Formula & Theory & Remark & Reaction energy (each species adsorbed separately) [eV] \\
\hline
the reaction cyclo[CCHCHCHCHCH]* + O* → cyclo[CCCHCHCHCH]* + OH* on Ru(10-11) & rev-vdW-DF2 & not checked against measurements & 0.36 \\